DFT results

Formula & Symmetry & Functional & Result \\
\hline
rhombohedral Sr3HgPtO6 & R-3c & r2SCAN & Hg 5d PDOS per atom integrated over occupied states 9.9; mean energy of the filled mercury 5d states measured from the valence band edge -6.07 eV; Pt 5d PDOS per atom integrated over occupied states 7.6; mean energy of the filled platinum 5d states measured from the valence band edge -3.84 eV; O 2p PDOS per atom integrated over occupied states 5.1; mean energy of the filled oxygen 2p states measured from the valence band edge -2.78 eV \\
TiTe & I41md & r2SCAN & spectral position of the reflectivity minimum 620 nm; dip reflectance 39 % \\